Q: What does HSE06 give for a SH-treated C dangling bond (Si3 back-bonded) near the SiO2/4H-SiC interface on the polar faces (d = 1.0 Å into 4H-SiC, interface 2: SiO2/C-face 4H-SiC(000-1)) (remark: one site in one model; its depth differs with its charge)?
A: The net spin moment (charge state +1) is 1 μB and the largest Hirshfeld spin of one atom, on S (charge state +1) is 0.41 μB.

Q: What does rev-vdW-DF2 on r2SCAN+rVV10 geometries give for one P atom on free-standing single-layer 1H-MoS2 bearing one top-face O-for-S substitution (incident from below, resting where it lands)?
A: The net spin moment is 1 μB.

Task: estimate the HSE06 result for N on O's site near the interface of amorphous Al2O3 on amorphous InGaZnO4 (1.8 Å into the amorphous InGaZnO4 from interface 2, at a site bonded to 2 In + 2 Zn) (remark: one site in one model).
Answer: net spin moment (charge state 0) 1 μB, length of the N atom's shortest bond, to Zn (charge state 0) 1.887 Å, intrinsic atomic orbital (IAO) charge of the N atom (charge state 0) -1.05 e and largest Hirshfeld spin of one atom, on N (charge state 0) 0.74 μB

Q: What does HSE06 give for near-interface C_O plus H in an a-HfO2/a-InGaZnO4 stack (in the amorphous InGaZnO4, 3.7 Å away from interface 2) (remark: one site in one model; the passivant doesn't stay bonded at the defect; its depth differs with its charge)?
A: The net spin moment (charge state +7) is 0.00 μB.

Q: What does HSE06 give for an added F atom at a regular Ge-Ge bond near the GeO2/Ge(001) interface (1.1 Å on the germanium side of interface no. 1) (remark: one site in one model)?
A: The net spin moment (charge state 0) is 1 μB, the length of the F atom's shortest bond, to Ge (charge state 0) is 1.790 Å, the intrinsic atomic orbital (IAO) charge of the F atom (charge state 0) is -0.55 e and the largest Hirshfeld spin of one atom, on Ge (charge state 0) is 0.40 μB.

Task: estimate the HSE06 result for H at an O vacancy near the interface of SiO2 with Si-strained Si0.75Ge0.25(001) (in the amorphous SiO2, 0.4 Å away from interface 1) (remark: one site in one model; its rebonding leaves an atom further out short of a bond).
Answer: net spin moment (charge state -1) 0.00 μB, length of the H atom's shortest bond, to Si (charge state -1) 1.475 Å and intrinsic atomic orbital (IAO) charge of the H atom (charge state -1) -0.13 e

Q: What does HSE06 give for missing O atom with S added, near the boundary of amorphous ZrO2 on amorphous Al2O3 (in the amorphous Al2O3, 0.1 Å away from interface 1) (remark: one site in one model)?
A: The net spin moment (charge state +1) is 1 μB, the length of the S atom's shortest bond, to Al (charge state +1) is 2.265 Å, the intrinsic atomic orbital (IAO) charge of the S atom (charge state +1) is -0.08 e and the largest Hirshfeld spin of one atom, on S (charge state +1) is 0.64 μB.

Task: estimate the HSE06 result for an As vacancy near the interface of Al2O3 on As-terminated In0.5Ga0.5As(001) (9.7 Å into the In0.5Ga0.5As from interface 1, the upper As-terminated (001) face of In0.5Ga0.5As against Al2O3, at a site bonded to 2 Ga + 2 In) (remark: one site in one model).
Answer: net spin moment (charge state +1) 0.00 μB and shortest distance across the vacancy, In-In (charge state +1) 3.04 Å

Task: estimate the HSE06 result for H-adatom-decorated Zr_Mo in isolated 1L 2H-MoSe2 (remark: the same atoms are lower as another defect; the spin is unsure; such sites, shapes and spins missed their lab check).
Answer: net spin moment (charge +1) 2 μB

Task: estimate the HSE06 result for Y substituting for Hf near the a-HfO2/a-InGaZn4O7 interface (interface 1, depth 0.7 Å into a-HfO2, 5 oxygen neighbors) (remark: one site in one model).
Answer: net spin moment (charge state 0) 1 μB, length of the Y atom's shortest bond, to O (charge state 0) 2.127 Å, intrinsic atomic orbital (IAO) charge of the Y atom (charge state 0) 1.18 e and largest Hirshfeld spin of one atom, on O (charge state 0) 0.68 μB

Task: estimate the HSE06 result for the V_O + 2H defect close to the HfO2/Ge(001) interface (d = 0.4 Å from interface 1 (upper Ge(001)/a-HfO2 interface) into amorphous HfO2) (remark: one site in one model; its rebonding leaves an atom further out short of a bond).
Answer: net spin moment (charge state -2) 0.00 μB

Q: What does HSE06 give for W substituting for In near the a-HfO2/a-In3GaZn2O8 interface (interface 2, depth 0.7 Å into a-In3GaZn2O8, 6 oxygen neighbors) (remark: one site in one model)?
A: The net spin moment (charge state +1) is 0.00 μB, the length of the W atom's shortest bond, to O (charge state +1) is 1.763 Å and the intrinsic atomic orbital (IAO) charge of the W atom (charge state +1) is 2.01 e.

Task: estimate the HSE06 result for a Ga vacancy near the interface between HfO2 and GaN(0001) (0.9 Å into the GaN from interface 1 (Ga-face (0001) GaN against HfO2), site bonded to 3 N + 1 O) (remark: one site in one model).
Answer: net spin moment (charge state -2) 1 μB, shortest distance across the vacancy, N-N (charge state -2) 3.45 Å and largest Hirshfeld spin of one atom, on N (charge state -2) 0.76 μB

Task: estimate the r2SCAN result for an extra Ni atom in hydrogenated amorphous silicon carbide (SiC:H) with 42% H (charge 0, mean over cells) (remark: the glass is a bond-switching model).
Answer: net spin moment (at the start of migration) 0.0 μB, distance from Ni to its nearest atom (at the start of migration) 1.77 Å and strain energy of the glass (at the start of migration) 1.78 eV

Q: What does HSE06 give for V_O near the interfaces of a Hf0.5Zr0.5O2/SiO2 bilayer on Si(001) (lower Si(001)/a-SiO2 interface (interface 4), 1.0 Å into the a-SiO2, site bonded to 2 Si) (remark: one site in one model)?
A: The net spin moment (charge state +1) is 1 μB, the shortest distance across the vacancy, Si-Si (charge state +1) is 3.64 Å and the largest Hirshfeld spin of one atom, on Si (charge state +1) is 0.54 μB.

Task: estimate the HSE06 result for a Si dangling bond (backed by three Si, a centre of the Pb family) with N in place of the Si near the interface of SiO2/Si(110) (0.8 Å on the silicon side of interface no. 2) (remark: one site in one model).
Answer: net spin moment (charge state 0) 0.00 μB, length of the N atom's shortest bond, to Si (charge state 0) 1.813 Å and intrinsic atomic orbital (IAO) charge of the N atom (charge state 0) -1.01 e

Q: What does HSE06 give for an O vacancy in the near-interface region of SiO2 on polar-face Al0.25Ga0.75N (4.4 Å deep in a-SiO2 beyond interface no. 1 (metal-polar Al0.25Ga0.75N(0001)), site bound to 2 Si) (remark: one site in one model)?
A: The net spin moment (charge state +2) is 0.00 μB and the shortest distance across the vacancy, Si-Si (charge state +2) is 5.26 Å.

Task: estimate the HSE06 result for V_N + H near the Al2O3/GaN(0001) interface (0.9 Å from the Al2O3/N-face GaN(000-1) interface (interface 2), on the GaN side) (remark: one site in one model).
Answer: net spin moment (charge state +1) 1 μB, length of the H atom's shortest bond, to Ga (charge state +1) 1.633 Å, intrinsic atomic orbital (IAO) charge of the H atom (charge state +1) -0.12 e and largest Hirshfeld spin of one atom, on Ga (charge state +1) 0.20 μB

Task: estimate the HSE06 result for interstitial Nb inside the layer in free-standing monolayer 2H-MoS2 (remark: the same atoms are lower as another defect; such sites, shapes and spins missed their lab check).
Answer: net spin moment (charge +2) 3 μB, distance from the Nb atom to its nearest neighbour, S (charge +2) 2.30 Å, Bader charge of the Nb atom (charge +2) 1.49 e, distance from the Nb atom to its nearest neighbour, Mo (charge +1) 2.31 Å, Bader charge of the Nb atom (charge +1) 1.41 e and net spin moment (charge 0) 1 μB

Task: estimate the HSE06 result for Al substituting for Hf near the a-HfO2/a-SiO2 interface (interface 2, depth 0.2 Å into a-HfO2, 7 oxygen neighbors) (remark: one site in one model).
Answer: net spin moment (charge state -1) 0.00 μB, length of the Al atom's shortest bond, to O (charge state -1) 1.714 Å and intrinsic atomic orbital (IAO) charge of the Al atom (charge state -1) 1.30 e

Task: estimate the rev-vdW-DF2 on r2SCAN+rVV10 geometries result for one O atom interacting with a free-standing 1H-MoS2 monolayer containing one V_S on its top face (activated complex for permeation) (remark: bonds of the sheet break open; the guest pulls one of the sheet's atoms from its place).
Answer: net spin moment 2 μB

Q: What does HSE06 give for C in place of O with additional H near the interface of amorphous SiO2 atop amorphous InGaZnO4 in model 2 (in the amorphous InGaZnO4, 1.9 Å away from interface 1) (remark: one site in one model)?
A: The net spin moment (charge state +1) is 0.00 μB.

Task: estimate the HSE06 result for a missing O atom near the interface of noncrystalline SiO2 with the β-Ga2O3(-201) surface (β-Ga2O3 side of interface 1, 2.9 Å deep, site bound to 4 Ga atoms) (remark: one site in one model).
Answer: net spin moment (charge state +1) 1 μB, shortest distance across the vacancy, Ga-Ga (charge state +1) 3.29 Å and largest Hirshfeld spin of one atom, on Ga (charge state +1) 0.39 μB

Q: What does HSE06 give for an O vacancy near the HfO2/SiO2/Si0.75Ge0.25(001) interface (Si0.75Ge0.25 strained to Si) (1.3 Å into amorphous SiO2 from interface 1, the upper Si0.75Ge0.25(001) face against SiO2, site bonded to 2 Si) (remark: one site in one model)?
A: The net spin moment (charge state +1) is 1 μB, the shortest distance across the vacancy, Si-Si (charge state +1) is 4.42 Å and the largest Hirshfeld spin of one atom, on Si (charge state +1) is 0.57 μB.